First-principles data

Au3Ag7(100) surface (C2/m), 7.9 Å film / v2-sregTM / mean density of states in a window of roughly ±0.2 eV centred on EF: 0.297 states/eV per atom
Sc4AsTe4 (C2/m) / r2SCAN / minimum nearest-neighbour distance: 2.752 Å